Q: What does PBEsol+DMFT give for trigonal MoGeO2 in No. 156?
A: The largest lasting moment of a d shell in the paramagnet is 0.147 μB, the largest instantaneous moment of a d shell is 1.641 μB and the mass enhancement of the quasiparticles is 1.128.

Task: estimate the PBEsol+DMFT result for orthorhombic MnCo2Zn3 in No. 65 ((001) in-plane biaxial strain of +0.5%).
Answer: largest lasting moment of a d shell in the paramagnet 3.130 μB and largest instantaneous moment of a d shell 3.332 μB

Q: What does PBEsol+DMFT give for cubic HfMnAuRh in No. 216?
A: The largest lasting moment of a d shell in the paramagnet is 3.856 μB and the largest instantaneous moment of a d shell is 3.955 μB.

Q: What does PBEsol+DMFT give for Fe3In in P63/mmc?
A: The largest lasting moment of a d shell in the paramagnet is 1.983 μB and the largest instantaneous moment of a d shell is 2.443 μB.

Task: estimate the PBEsol+DMFT result for orthorhombic Fe2Pd3Pt3 in No. 69.
Answer: largest lasting moment of a d shell in the paramagnet 2.958 μB and largest instantaneous moment of a d shell 3.083 μB

Task: estimate the PBEsol+DMFT result for tetragonal IrPt4Ni3 in No. 139.
Answer: largest lasting moment of a d shell in the paramagnet 0.340 μB, largest instantaneous moment of a d shell 1.066 μB and mass enhancement of the quasiparticles 1.601

Q: What does PBEsol+DMFT give for rhombohedral Hf4Co2Cu in No. 166?
A: The largest lasting moment of a d shell in the paramagnet is 0.231 μB, the largest instantaneous moment of a d shell is 1.454 μB and the mass enhancement of the quasiparticles is 1.161.

Q: What does PBEsol+DMFT give for tetragonal Fe2CoPd9 in No. 123 (under +6.75% shear between [001] and [100])?
A: The largest lasting moment of a d shell in the paramagnet is 2.980 μB and the largest instantaneous moment of a d shell is 3.089 μB.

Q: What does PBEsol+DMFT give for Cr2AsTe6 in P-31m?
A: The largest lasting moment of a d shell in the paramagnet is 2.993 μB and the largest instantaneous moment of a d shell is 3.291 μB.

Task: estimate the PBEsol+DMFT result for tetragonal Cs4CrSe4 in No. 121.
Answer: largest lasting moment of a d shell in the paramagnet 2.205 μB and largest instantaneous moment of a d shell 2.644 μB

Q: What does PBEsol+DMFT give for monoclinic CuV3O8 in No. 12 ((010) in-plane biaxial strain of -1%)?
A: The largest lasting moment of a d shell in the paramagnet is 0.966 μB and the largest instantaneous moment of a d shell is 1.571 μB.

Q: What does PBEsol+DMFT give for hexagonal ErV2 in No. 191?
A: The largest lasting moment of a d shell in the paramagnet is 0.427 μB, the largest instantaneous moment of a d shell is 2.007 μB and the mass enhancement of the quasiparticles is 1.404.